Simulation summary

[r²SCAN] O at the Rh(111)/β-Si₃N₄(0001) coincidence interface, most energetically favourable site, 1 impurity atom per 1.56 nm², cell matching 25:3, misorientation 30°, strain on Si₃N₄ 2%/2% (remark: an idealized interface, with no sites tried inside the Si3N4): shortest O-Si distance from the solute = 1.61 Å, shortest O-Rh distance from the solute = 1.97 Å, Bader charge of the O solute = -1.34 e, Voronoi volume of the O solute = 13.0 Å³
[r²SCAN] O in an interstitial site of the (103) symmetric tilt grain boundary about [010] in C11b WSi₂, most stable solute configuration, Γ = 1/1.00 atoms/nm²: shortest O-Si distance from the solute = 1.67 Å, shortest O-W distance from the solute = 2.05 Å, Bader charge of the O solute = -1.75 e, Voronoi volume of the O solute = 9.3 Å³
[r²SCAN] interstitial O at the (112)[1-10] symmetric tilt grain boundary in C11b MoSi2, most stable site, one solute atom per 0.82 nm²: shortest O-Si distance from the solute = 1.67 Å, shortest O-Mo distance from the solute = 2.11 Å, Bader charge of the O solute = -1.73 e, Voronoi volume of the O solute = 11.5 Å³
[r2SCAN+rVV10] interstitial O at the coincidence interface of Pnma NiSi(010) with two sheets of graphene, most stable site, one solute atom per 1.13 nm², matched at 4:21 surface cells, rotated by 12.6°, graphene strained by 2.4% and 1% (remark: an idealized interface, with no sites tried inside the graphene): shortest O-Si distance from the solute = 1.68 Å, Bader charge of the O solute = -1.67 e, Voronoi volume of the O solute = 15.6 Å³
[r²SCAN] interstitial O at the coincidence interface of B20 CoSi(001) with Ta-terminated WC-type TaN(0001), most stable site, one solute atom per 1.54 nm², matched at 8:21 surface cells, rotated by 0°, TaN strained by -0.5% and -1.5% (remark: an idealized interface, with no sites tried inside the TaN; may not be fully relaxed; the host has moments that may be an artifact; the interface was relaxed in a higher electronic state): shortest O-Si distance from the solute = 1.78 Å, shortest O-Ta distance from the solute = 2.05 Å, shortest O-Co distance from the solute = 2.21 Å, Bader charge of the O solute = -1.49 e, Voronoi volume of the O solute = 9.9 Å³
[r²SCAN] interstitial O atom at the 3C-SiC(111)/tetragonal WSi₂(110) coincidence interface with Si termination on the SiC side, most energetically favourable site, 1 impurity atom per 0.71 nm², cell matching 4:9, misorientation 0.2°, strain on SiC -1.7%/-2.5% (remark: an idealized interface, with no sites tried inside the SiC): shortest O-Si distance from the solute = 1.66 Å, shortest O-W distance from the solute = 2.20 Å, Bader charge of the O solute = -1.69 e, Hirshfeld magnetic moment of the O solute = 0.00 μB, Voronoi volume of the O solute = 11.0 Å³
[r²SCAN] O at the Ru(0001)/Si-terminated 3C-SiC(111) coincidence interface, most energetically favourable site, 1 impurity atom per 0.76 nm², cell matching 4:3, misorientation 30°, strain on SiC 1.4%/1.4% (remark: an idealized interface, with no sites tried inside the SiC): shortest O-Si distance from the solute = 1.69 Å, shortest O-Ru distance from the solute = 1.96 Å, Bader charge of the O solute = -1.31 e, Hirshfeld magnetic moment of the O solute = 0.00 μB, Voronoi volume of the O solute = 10.3 Å³
[r²SCAN] interstitial O at the coincidence interface of Si-terminated CoSi2(111) with Ru(0001), most stable site, one solute atom per 0.86 nm², matched at 7:13 surface cells, rotated by 5.2°, Ru strained by 2% and 2% (remark: an idealized interface, with no sites tried inside the Ru): shortest O-Si distance from the solute = 1.68 Å, shortest O-Co distance from the solute = 1.89 Å, Bader charge of the O solute = -1.63 e, Voronoi volume of the O solute = 11.3 Å³
[r²SCAN] interstitial O at the coincidence interface of Pnma NiSi(010) with Ta-terminated WC-type TaN(0001), most energetically favourable site, 1 impurity atom per 1.42 nm², cell matching 5:19, misorientation 7.4°, strain on TaN 3.5%/-3% (remark: an idealized interface, with no sites tried inside the TaN): shortest O-Si distance from the solute = 1.70 Å, shortest O-Ta distance from the solute = 2.04 Å, Bader charge of the O solute = -1.53 e, Voronoi volume of the O solute = 10.8 Å³
[r²SCAN] interstitial O at the (011) twin boundary in C54 TiSi₂, most stable site, one solute atom per 1.13 nm², with a the shortest axis and c the longest: shortest O-Si distance from the solute = 1.69 Å, shortest O-Ti distance from the solute = 2.10 Å, Bader charge of the O solute = -1.74 e, Voronoi volume of the O solute = 10.8 Å³
[r²SCAN] interstitial O at the Σ3 (112)[1-10] symmetric tilt grain boundary in fluorite CoSi2, most stable solute configuration, Γ = 1/1.04 atoms/nm²: shortest O-Si distance from the solute = 1.76 Å, Bader charge of the O solute = -1.76 e, Voronoi volume of the O solute = 10.7 Å³
[r²SCAN] interstitial O at the coincidence interface of B20 CoSi(001) with Ti-terminated TiN(111), most energetically favourable site, 1 impurity atom per 1.15 nm², cell matching 6:15, misorientation 0°, strain on TiN 1.5%/-2.4% (remark: an idealized interface, with no sites tried inside the TiN; may not be fully relaxed; the host has moments that may be an artifact; the interface was relaxed in a higher electronic state): shortest O-Si distance from the solute = 1.73 Å, shortest O-Ti distance from the solute = 2.01 Å, shortest O-Co distance from the solute = 2.32 Å, Bader charge of the O solute = -1.53 e, Voronoi volume of the O solute = 9.7 Å³